First-principles data

glassy Si<sub>3</sub>C<sub>2</sub> (2.644 g/cc) by r2SCAN+rVV10 (remark: a learned potential made the glass; this method failed its lab check; its conductivities tend to be low) => Allen–Feldman κ at 100 K 0.480 W/m·K, Allen–Feldman κ at 150 K 0.731 W/m·K, Allen–Feldman κ at 200 K 0.897 W/m·K, Allen–Feldman κ at 250 K 1.00 W/m·K, Allen–Feldman κ at 400 K 1.16 W/m·K, Allen–Feldman κ at 500 K 1.21 W/m·K
glassy hafnium barium oxide (Hf<sub>0.85</sub>Ba<sub>0.15</sub>O<sub>1.85</sub>) by r2SCAN+rVV10 (remark: a learned potential made the glass) => isochoric specific heat capacity from harmonic phonons at 500 K 0.317 J/g·K, isochoric specific heat capacity from harmonic phonons at 600 K 0.327 J/g·K
glassy Te-Sb (32 at.% Sb, balance Te) by r2SCAN+rVV10 (remark: a learned potential made the glass) => isochoric specific heat capacity from harmonic phonons at 100 K 0.169 J/g·K, isochoric specific heat capacity from harmonic phonons at 150 K 0.184 J/g·K, isochoric specific heat capacity from harmonic phonons at 200 K 0.190 J/g·K, isochoric specific heat capacity from harmonic phonons at 250 K 0.193 J/g·K, isochoric specific heat capacity from harmonic phonons at 300 K 0.194 J/g·K, isochoric specific heat capacity from harmonic phonons at 400 K 0.196 J/g·K
amorphous Zn50Hf25Mg25 oxide by r2SCAN+rVV10 (remark: a learned potential made the glass) => density d 6.25 g cm⁻³
glassy tantalum hafnium oxide (Hf/(Ta+Hf) = 0.32) by r2SCAN+rVV10 (remark: a learned potential made the glass; this method failed its lab check; its conductivities tend to be low) => AF thermal conductivity at 300 K 0.657 W/m·K, thermal diffusivity at 300 K 0.296 mm²/s
amorphous Si56Al37Zr7 oxynitride with 6% N by r2SCAN+rVV10 (remark: a learned potential made the glass) => density d 2.87 g cm⁻³
glassy Ge-Te-Ga (33 at.% Te and 30 at.% Ga, balance Ge) by r2SCAN with HSE06's shift (remark: a learned potential made the glass) => index of refraction at 1550 nm 4.260
glassy silicon phosphorus lanthanum oxide (Si<sub>0.78</sub>P<sub>0.12</sub>La<sub>0.1</sub>O<sub>2.01</sub>) by r2SCAN+rVV10 (remark: a learned potential made the glass) => mean Born effective charge of lanthanum 3.78 e, mean Born effective charge of oxygen -1.67 e, mean Born effective charge of phosphorus 3.45 e, mean Born effective charge of silicon 3.26 e